Calculations on tetragonal URh2Pb2 (I4/mmm) with PBEsol+SOC yield a magnetic moment per atom of 0.00 μB per atom.
Calculations on rhombohedral Ba2AuN (R-3m) with MACE-MPA-0 (machine-learned potential) yield an elastic modulus C44 of 19.10 GPa, a Hill-averaged Poisson ratio of 0.314, a longitudinal acoustic velocity (polycrystalline average) of 2.861 km/s, a polycrystalline transverse sound velocity of 1.490 km/s and a Debye temperature (elastic) of 161.6 K.